Computed values

| compound | symmetry | system | functional | remark | result | lab value |
|---|---|---|---|---|---|---|
| cobalt nickel silicide (CoNiSi4) | C2/m | (100) slab, film thickness 12.3 Å | DFT-PBEsol | - | mean distance to the closest neighbouring atom 2.286 Å; film thickness t from the outermost nuclear positions 10.62 Å; min. internuclear distance 2.252 Å | - |
| AlB3Sb2As2 | Pm | - | DFT-r2SCAN | - | formation energy referenced to the R3m phases of B2SbAs and Al2SbAs 198.8 meV atom⁻¹ | - |
| Sn4S7Se | R3m | - | DFT (LDA) | - | cell parameter a 7.326 Å; lattice parameter c 17.71 Å | - |
| WSSe | R3m | 2D sheet, N = 3 layers | DFT-r2SCAN | doubtful | conduction band minimum below the vacuum level 3.32 eV | - |
| ZrSnSi2O8 | Immm | - | DFT-PBE | - | bulk elastic modulus 226 GPa | - |
| HfN (hafnium(III) nitride) | P63/mmc | - | DFT-PBE | doubtful | mean Fermi velocity ⟨vF⟩ 6.523 10⁵ m/s | - |
| magnesium cadmium chloride (MgCdCl4) | C2/m | - | PBE+D3(BJ) | - | wavenumber of the lowest-lying optical phonon at the Brillouin zone centre (negative if imaginary) 70.27 1/cm | - |
| niobium tungsten silicide (NbW2Si6) | C2/m | - | DFT-PBE | - | average volume per atom 14.0 Å³/atom | - |
| yttrium titanium germanide (YTiGe) | P4/nmm | (100) slab, film thickness 10.0 Å | DFT-r2SCAN | - | E_vac − EF 3.70 eV | - |
| alpha-cristobalite silicon(IV) oxide | P41212 | - | DFT-PBEsol | doubtful: it includes the strain energy of another functional's geometry | formation energy per atom -2.87 eV atom⁻¹ | formation enthalpy -909.5 kJ/mol (α-cristobalite, 298 K) |
| MoPI | P63mc | - | DFT (LDA) | - | N(E) within ~0.2 eV of EF 0.257 states/eV per atom | - |
| AgInTe2 | I-42d | - | PET-OMat-S (machine-learned potential) | - | bulk elastic modulus 36 GPa | bulk modulus 29.6 GPa (chalcopyrite) |
| VNbC2 | P4/mmm | (110) surface, 8.7 Å film | DFT-PBEsol | - | E_vac − EF 3.95 eV | - |
| potassium tantalum niobium oxide (K2TaNbO6) | Pm | P on the O site (site 5 of 6), 8.33% P doping | DFT-PBE | doubtful: the moment doesn't fit the electron count, so bands are partly filled on this k-mesh | total spin moment ms of the cell 0.881 μB; largest on-site spin moment 0.774 μB | - |
| Sb2SSeTe | Pm | sheet, 2 layers | PBEsol+D3(BJ) | doubtful | conduction band minimum below the vacuum level 4.43 eV | - |
| B11 TiCu | - | (101) slab, film thickness 8.3 Å | DFT-PBE | - | mean distance to the closest neighbouring atom 2.576 Å; film thickness t from the outermost nuclear positions 7.339 Å; min. internuclear distance 2.488 Å | - |
| Cs3Rb5Pb2Cl12 | R32 | - | DFT-PBE | - | density 3.357 g cm⁻³; mean distance to the closest neighbouring atom 3.111 Å; cell parameter a 13.29 Å; lattice parameter c 16.17 Å; Cs–neighbour distance averaged over the 6 closest atoms 3.582 Å; Rb–neighbour distance averaged over the 6 closest atoms 3.441 Å | - |
| Ir-Cu compound Ir2Cu | I4/mcm | (101) slab, film thickness 3.5 Å | DFT-PBEsol | - | mean distance to the closest neighbouring atom 2.482 Å; film thickness t from the outermost nuclear positions 3.180 Å; min. internuclear distance 2.445 Å | - |
| Ga7P4Sb3 | R3 | - | r2SCAN+SOC | - | bulk elastic modulus 70 GPa | - |
| GeSb2Te4 | R3m | neutral Te interstitial, 28-atom cell, from the pure elements | optB88-vdW | - | energy of formation 2.16 eV | - |
| tantalum vanadium oxide (TaVO5) | P21/m | (010) slab, film thickness 3.7 Å | PBE+U | - | theoretical lowest direct bandgap 2.084 eV | - |
| NbWCN | P3m1 | (11-20) slab, film thickness 8.7 Å | DFT-r2SCAN | - | surface formation energy 3.49 J m⁻² | - |
| TaW2ZrSeS7 | Pm | - | PBE+D3(BJ) | - | average volume per atom 19.0 Å³/atom | - |
| scandium indium nitride (Sc5InN6) | C2/m | (100) slab, film thickness 14.3 Å | PET-MAD-S 1.6 (machine-learned potential) | - | surface formation energy 2.96 J m⁻² | - |